Computed values

crystal	symmetry	system	functional	result	experimental value
trigonal SrSiTeO6	P-31c, no. 163	gap: HSE06	the Bethe-Salpeter equation (on r2SCAN's bands, from HSE06's gap)	photon energy of the first bright exciton (counted from HSE06's gap) 4.76 eV	-
tetragonal Pd2CuSn	I4/mmm, no. 139	-	DFT-r2SCAN	density 10.69 g/cm³; energy above competing phases 11 meV/atom; cohesive energy 4.22 eV/atom; states at Fermi level 0.50 per eV per atom	Pd2CuSn (cabriite, Pmmm): density 11.1 g/cm³ (directly measured, natural mineral)
rhombohedral RbBrO3	R3m, no. 160	-	DFT-r2SCAN	energy of formation -0.68 eV per atom	formation enthalpy -367.3 kJ/mol
trigonal SrFe2O2S2	P-3m1, no. 164	-	DFT-r2SCAN	gain of the lowest order found, collinear or not, over the try's own 31.1 meV per magnetic atom; gain of a non-collinear order with the crystal held 28.8 meV per magnetic atom; angle between the nearest spins that lie on no one line 120 °; gain of a non-collinear order over the lowest collinear one 21.4 meV per magnetic atom; gain of a non-coplanar order over the lowest flat or collinear one 0.0 meV per magnetic atom; lead of the lowest order, collinear or not, over parallel spins 335 meV per magnetic atom	-
hexagonal SrPtAs	P6_3/mmc, no. 194	-	DFT-r2SCAN	volume 23.7 Å³ per atom	-
stannite Cu2CdSiTe4	I-42m, no. 121	-	HSEsol	calculated least direct gap 1.34 eV; calculated band gap with spin-orbit coupling 1.10 eV; density 5.93 g/cm³; energy above competing phases -13 meV/atom	density 5.8811 g/cm³ (tetragonal, calculated from X-ray cell)
monoclinic Li3CrI6	C2/m, no. 12	-	DFT-r2SCAN	magnetisation μ0M in r2SCAN 0.12 T	-
LuBiSe3	R3m	-	vdW-DF3-opt2	net moment 0.00 μB per atom	-
full-Heusler Ba2HgPb	-	-	DFT-HSE06	calculated least direct gap 0.46 eV	-
orthorhombic TlGaO2	P2_12_12_1, no. 19	-	DFT-r2SCAN	density 7.99 g/cm³; energy above competing phases 16 meV/atom; cohesive energy 4.21 eV/atom	-
monoclinic NaAgBi2S4	P2/m, no. 10	-	DFT-r2SCAN	net moment 0.00 μB per atom	-
rhombohedral ZnMnTi2O6	R3, no. 146	-	DFT-r2SCAN	largest atomic moment 4.04 μB; magnetisation 0.00 T; lead of parallel spins over the best other order -10 meV per magnetic atom	-